Computed values

With DFT-r2SCAN, we obtain for Ti4MoC5 (R-3m) a permittivity at 633 nm (ε1) of 8.6 and a permittivity at 633 nm (ε2) of 14.
Calculations on the Ba-Au-In-Ga compound Ba2Au4In3Ga (#115) with DFT-r2SCAN yield a unscreened plasma energy of free electrons of 4.41 eV, a least unscreened plasma energy over polarisations of 3.35 eV, a lowest plasmon of 9.93 eV, a plasmonic quality −ε1/ε2 at 633 nm of 0.78, a sunlight absorbed by an opaque piece of 33 % and a daylight through a 10 nm film of 30 %.